triclinic RhInGa3 (space group P1); r2SCAN meta-GGA; real part of the dielectric constant at a wavelength of 633 nm: -5.4; imaginary part of the dielectric function at 633 nm: 24